{"formula": "Cs2Pt(CN)4Cl2", "sg": "C2/c, No. 15", "xc": "r2SCAN shifted to the HSE06 gap", "refractive index in the long-wavelength limit": 1.71, "clamped-ion dielectric permittivity ε(∞)": 2.94, "refractive index n (λ = 589 nm)": 1.75, "birefringence in the long-wavelength limit": 0.048, "birefringence at 589 nm": 0.062, "Abbe value": 31}
{"formula": "CsK3As2O5", "sg": "Cm, No. 8", "xc": "r2SCAN shifted to the HSE06 gap", "refractive index in the long-wavelength limit": 1.73, "clamped-ion dielectric permittivity ε(∞)": 2.99, "refractive index n (λ = 589 nm)": 1.77, "birefringence in the long-wavelength limit": 0.087, "birefringence at 589 nm": 0.104, "Abbe value": 26}
{"formula": "RaNiOsO6", "sg": "P312, No. 149", "xc": "r2SCAN+U shifted to the HSE06 gap", "refractive index in the long-wavelength limit": 2.55, "clamped-ion dielectric permittivity ε(∞)": 6.52, "refractive index n (λ = 589 nm)": 2.71, "birefringence in the long-wavelength limit": 0.292, "birefringence at 589 nm": 0.222, "direct absorption edge (α = 1 μm⁻¹) [eV]": 1.40}
{"formula": "Sr2CaMoO6", "sg": "C2/m, No. 12", "xc": "r2SCAN shifted to the HSE06 gap", "refractive index in the long-wavelength limit": 2.11, "clamped-ion dielectric permittivity ε(∞)": 4.44, "refractive index n (λ = 589 nm)": 2.19, "birefringence in the long-wavelength limit": 0.022, "birefringence at 589 nm": 0.027, "Abbe value": 18}
{"formula": "LaInWO6", "sg": "P-31c, No. 163", "xc": "r2SCAN shifted to the HSE06 gap", "refractive index in the long-wavelength limit": 2.09, "clamped-ion dielectric permittivity ε(∞)": 4.36, "refractive index n (λ = 589 nm)": 2.15, "birefringence in the long-wavelength limit": 0.068, "birefringence at 589 nm": 0.075, "Abbe value": 23}
{"formula": "TmSbO4", "sg": "P21/c, No. 14", "xc": "r2SCAN shifted to the HSE06 gap", "refractive index in the long-wavelength limit": 1.93, "clamped-ion dielectric permittivity ε(∞)": 3.74, "refractive index n (λ = 589 nm)": 1.97, "birefringence in the long-wavelength limit": 0.044, "birefringence at 589 nm": 0.045, "Abbe value": 42}
{"formula": "Na2CoPt2O6", "sg": "C2/m", "xc": "r2SCAN+U shifted to the HSE06 gap", "refractive index in the long-wavelength limit": 2.21, "clamped-ion dielectric permittivity ε(∞)": 4.88, "refractive index n (λ = 589 nm)": 2.31, "birefringence in the long-wavelength limit": 0.326, "birefringence at 589 nm": 0.380, "Abbe value": 16}
{"formula": "AuNpO2(TeO3)2", "sg": "C2/m", "xc": "r2SCAN shifted to the HSE06 gap+SOC", "refractive index in the long-wavelength limit": 2.46, "clamped-ion dielectric permittivity ε(∞)": 6.05, "refractive index n (λ = 589 nm)": 2.10, "birefringence in the long-wavelength limit": 0.332, "birefringence at 589 nm": 0.131, "direct absorption edge (α = 1 μm⁻¹) [eV]": 1.39}